hybrid DFT (HSE06) run on zinc-blende SiGe (space group F-43m), Ga on Si's site next to a vacancy of Si, an ordered alloy, net spin 1 μB at charge -2 and 0 μB at charge -3 (remark: the same atoms are lower as another defect; the pair isn't bound at some charges) finished: configuration coordinate displacement ΔQ for the -2/-3 transition = 2.42 amu^½ Å, largest single-atom relaxation between charge states -2 and -3 = 0.13 Å
RPBE//rev-vdW-DF2 run on CC(O)CC(C)O* → CC(C)O* + CCO* on Mo(321) finished: Ea from the adsorbed reactant = 1.19 eV